DFT results

Q: What does LAK on r2SCAN geometries give for an O atom (bonded to 1 In, 1 Ga and 1 Zn at 1.83 to 2.11 Å) (the higher in coupling of 2 such) in low-density a-InGaZnO4 (ρ = 5.53 g/cm³) (pristine, quenched model 4) (remark: such values missed their lab check; a learned potential made the glass)?
A: The C_Q(¹⁷O) is 5.03 MHz.